DFT results

As1 Cd2 I3 Zn1 (Pm) / r²SCAN+rVV10 / mh* along b: 0.15 mₑ / hole effective mass mh* at 5° from [100]: 2.0 mₑ / hole mass 5° off the ab-plane normal: 2.8 mₑ